Simulation summary

Q: What does HISS give for O interstitial near the amorphous HfO2/amorphous In2O3 interface (distance to interface 2 = 5.0 Å, in a-In2O3, local coordination 2 In + 1 O at q = +2, 3 In at q = -2) (remark: one site in one model; one charge is only metastable; the glass itself may hold the carrier; includes a wider rearrangement of the stack; the defect moves or rebonds away from this site; not converged with the cell's size; the same calculation in HSE06 missed its lab check)?
A: The (0/-1) charge transition level above the a-In2O3 VBM is 3.12 eV.